First-principles data

Compound  Case  Method  Remark  Result
Pt(MeCp)Me3 adsorbed on Si(111), with one CH3 on each top Si atom  coverage 0.87 per nm², intact  rev-vdW-DF2//r2SCAN+rVV10  not checked against measurements  ΔE_ads (negative means binding) -0.42 eV
m-hafnia  rhodium substituting for hafnium, charge -2, spin 1/2, about C1 symmetry, nucleus: O with 3 Hf at 2.07 to 2.12 Å, 2.81 Å from the atom with the most spin  DD-PBE0 on HSE06 geometries  -  ¹⁷O A_iso -3.51 MHz; axial component of the ¹⁷O hyperfine tensor, (A∥ − A_iso)/2 -1.10 MHz; quadrupolar coupling constant χ of oxygen-17 2.28 MHz; Voronoi atomic spin population ρ 0.006 electrons